formula  symmetry  system  functional  remark  highest power factor over relaxation time (300 K) [×10¹⁰ W/(m K² s)]  highest power factor over relaxation time (600 K) [×10¹⁰ W/(m K² s)]  highest power factor over relaxation time (900 K) [×10¹⁰ W/(m K² s)]
calcium ruthenium hydride (Ca2RuH6)  Fm-3m  electrons  r2SCAN with spin–orbit coupling  -  10  28  47
ordered WSe0.5S1.5  Pm  electrons  r2SCAN with spin–orbit coupling  The undoped crystal's own electrons and holes change the coefficient by 10 μV/K or more up to 10¹⁸ per cm³ at 900 K, and the second set's often at heavier doping and lower temperature too. Those values hang on the gap, and on giving electrons and holes the same relaxation time. r2SCAN usually makes a gap too narrow. HSE06 gives these bands a gap of 1.39 eV  18  53  87